First-principles data

Q: What does GAM give for LiInTe2 in P-3m1?
A: The heat of formation is -0.30 eV per atom.

Q: What does PBEsol give for Zn2LaBaSi2 in No. 164 (remark: without LO-TO splitting)?
A: The top zone-centre optical mode is 307 cm⁻¹.

Q: What does LC-ωPBE give for Ge6SSeTe4 in P3m1?
A: The calculated direct gap Eg,dir is 3.839 eV.

Q: What does HSE06 give for PbAgCl3 in No. 6?
A: The calculated E_gap is 3.99 eV.

Task: estimate the r2SCAN result for Na2KGd3S6 in No. 12 (remark: without LO-TO splitting).
Answer: top zone-centre optical mode 273 cm⁻¹

Task: estimate the PBEsol result for Ba2La2O2S3 in C2/m (on the lattice of Sr2La2O2S3).
Answer: calculated E_gap 2.11 eV

Task: estimate the HSE06 result for HfZnN2 in No. 156 (+4.5% strain along the [0001] axis, no transverse cell relaxation).
Answer: calculated direct gap Eg,dir 3.071 eV

Task: estimate the PET-OMAD-S (machine-learned potential) result for Mo2NbTa in No. 123.
Answer: G_VRH 54.88 GPa, Young's modulus (Voigt–Reuss–Hill average) 151.4 GPa, C11 319.4 GPa, C12 152.5 GPa, C13 152.5 GPa and C33 320.9 GPa